With r2SCAN, we obtain for an In atom (bonded to 5 O at 2.08 to 2.27 Å) in InGaZnO4 in a low-density amorphous state at 4.75 g/cm³ (defect-free, quenched sample 8) (remark: such values missed their lab check, which had only other elements; a learned potential made the glass) a QCC C_Q for In-115 of -157 MHz and an asymmetry parameter of the nuclear quadrupole interaction of 0.59.